Computed values

N_O point defect close to the interface of amorphous HfO$_{2}$ on amorphous SiO$_{2}$, 0.7 Å into the amorphous HfO2 from interface 1, at a site bonded to 1 Hf + 1 Si; TASK (remark: one site in one model; shallow levels aren't counted); energetically favored charge state with the Fermi level at the top of the valence band of amorphous HfO$_{2}$ 2 e; equilibrium defect charge in the n-type limit, E$_{F}$ = E$_{C}$ of amorphous HfO$_{2}$ -1 e
gaseous GaCl2(hfac), name: dichloro(hexafluoroacetylacetonato)gallium; binary-encounter-Bethe (BEB) theory on Hartree-Fock orbitals with an ωB97M-V threshold (remark: not checked against measurements); E(σ$_{max}$) for electron-impact ionization 101 eV
a-SnO$_{2}$ with interstitial H, Fermi level at the conduction band minimum, against ½H2; DD-PBE0 (remark: a learned potential made the glass; not checked against measurements); standard deviation of the defect formation energy across sites (q = +1) 0.29 eV; standard deviation of E$_{form}$ across sites for q = -1 (only the hydride included at q = -1) 0.58 eV
(101) surface of α-cristobalite SiO$_{2}$ with 4.9 Q³ silanols/nm², band of the scissor of CH2 bonded to two C (one mode per cell) at the reacting site after the step O-H* + SiMe3(NC4H8) → O-SiMe2(NC4H8)* + CH4, 1.6 nm² cell; rev-vdW-DF2 (remark: such values missed their lab check in r2SCAN+rVV10; the product may have lower forms); vibrational frequency in the harmonic approximation 1434 cm-1
MgO, point defect Cu$_{\mathrm{i}}$, charge +2, 1 unpaired electron, no free-carrier scattering; HSE06 (partly with r2SCAN force constants) + T-matrix and Boltzmann transport (remark: the same calculation in r2SCAN missed its lab check on dopants that give free carriers; the defect's scattering is probably a little low; leaves out scattering by the defect's spin or reorientation; may not be converged in the phonon mesh; rough, as an atom is too loosely held to be harmonic); defect density required to reduce the lattice thermal conductivity by 10% at room temperature 7.2e+18 per cm³; defect density required to reduce the lattice thermal conductivity by 50% at room temperature 1.1e+20 per cm³
diffusion of the interstitial N along the coincidence interface of NiAl(110) with N-terminated wurtzite AlN(000-1), matched at 8:11 surface cells, rotated by 12.4°, AlN strained by 3.7% and -2.7%; RPBE (remark: the same calculation in r2SCAN missed its lab check; an idealized interface); energy change on moving the defect from bulk NiAl to the boundary (negative if energetically favourable) -2.03 eV
additional magnesium atom in the amorphous Zr$_{41}$Si$_{11}$N$_{48}$ matrix, relaxed from the largest voids, mean over sites; r2SCAN (remark: a learned potential made the glass); QTAIM charge of Mg at the equilibrium position 1.61 e; V$_{Bader}$(Mg) at the energy minimum 6.0 Å³; local magnetic moment of Mg in the relaxed position 0 μ_B; distance from Mg to its nearest neighbor at rest 2.06 Å
α-Al2O3 in R-3c, C on Al's site next to F on O's site, charge +3, C1 symmetry, local vibrational mode: the 2nd highest of 3; PBEsol at r2SCAN's lattice (remark: its lab check passed, but had no case like this); vibrational frequency in the harmonic approximation 1380 cm-1